{"compound": "a free-standing (010) film of 8 cation layers cut from polar orthorhombic (Pca21) HfO2", "system": "polar axis c, in-plane lattice relaxed, with areas as cut, bare", "method": "r²SCAN+rVV10", "remark": "not checked against measurements", "spacing between cation layers 1 and 2 (counted from the surface, mean of both faces) [Å]": 2.249, "spacing between cation layers 2 and 3 (counted from the surface, mean of both faces) [Å]": 2.691, "spacing between cation layers 3 and 4 (counted from the surface, mean of both faces) [Å]": 2.320, "spacing between cation layers 4 and 5 (counted from the surface, mean of both faces) [Å]": 2.688}
{"compound": "a free-standing (001) film of 3 cation layers cut from monoclinic (P21/c) Hf0.5Zr0.5O2", "system": "Hf and Zr in alternate planes, bare", "method": "r²SCAN+rVV10", "remark": "not checked against measurements; it may have no barrier to the lower form; only metastable", "spacing between cation layers 1 and 2 (counted from the face with the higher vacuum level) [Å]": 2.648, "spacing between cation layers 2 and 3 (counted from the face with the higher vacuum level) [Å]": 2.625}
{"compound": "m-ZrO₂ (1̄01) slab in vacuum (P21/c, 8 cation layers)", "system": "under +1.5% biaxial strain, clean surfaces", "method": "r²SCAN+rVV10", "remark": "not checked against measurements", "spacing between cation layers 1 and 2 (counted from the surface, mean of both faces) [Å]": 1.702, "spacing between cation layers 2 and 3 (counted from the surface, mean of both faces) [Å]": 1.832, "spacing between cation layers 3 and 4 (counted from the surface, mean of both faces) [Å]": 1.972, "spacing between cation layers 4 and 5 (counted from the surface, mean of both faces) [Å]": 1.862}
{"compound": "free-standing TiO₂(001) thin film (rutile, P42/mnm, 10 cation layers)", "system": "clean surface", "method": "r²SCAN+rVV10", "remark": "not checked against measurements", "spacing between cation layers 1 and 2 (counted from the surface, mean of both faces) [Å]": 0.815, "spacing between cation layers 2 and 3 (counted from the surface, mean of both faces) [Å]": 2.057, "spacing between cation layers 3 and 4 (counted from the surface, mean of both faces) [Å]": 1.055, "spacing between cation layers 4 and 5 (counted from the surface, mean of both faces) [Å]": 1.881, "spacing between cation layers 5 and 6 (counted from the surface, mean of both faces) [Å]": 1.116}